{"compound": "Al2Ti", "space_group": "Cmmm", "system": "randomly located aluminum vacancy defects (V_Al), 6.2 defects per 100 lattice sites, i.e. 9% of the Al sublattice", "method": "PBEsol", "shortest Ti–Ti distance [Å]": 2.80, "d_min(Ti–Al) [Å]": 2.66, "shortest Al–Al distance [Å]": 2.67}
{"compound": "gas-phase negative-ion formation process FeS + e⁻ → S⁻ + Fe", "method": "B2GP-PLYP-D3(BJ)//ωB97X-D3(BJ)", "remark": "not checked against measurements", "reaction threshold energy from thermochemistry at 0 K [eV]": 0.84}
{"compound": "a free-standing (110) film of 4 cation layers cut from tetragonal (P42/nmc) Hf0.5Zr0.5O2", "system": "indexed on a 3.6 × 3.6 × 5.2 Å cell, Hf and Zr in alternate planes, bare, held to its symmetry", "method": "r2SCAN+rVV10", "remark": "not checked against measurements; keeps its phase only while its symmetry is held", "average bond length of 2-fold coordinated surface O [Å]": 2.05, "mean QTAIM charge of surface O with 2 nearest-neighbour cations [e]": -1.27, "average bond length of 3-fold coordinated surface O [Å]": 2.13, "mean QTAIM charge of surface O with 3 nearest-neighbour cations [e]": -1.34}
{"compound": "AsH2(OH)⁻(g) → AsH(OH)⁻(g) + H(g)", "method": "ωB97M-V//ωB97X-D3(BJ)", "remark": "not checked against measurements; more diffuse functions might bind the anion more; the ion is at best metastable", "ΔE_diss(0 K) [eV]": 1.53}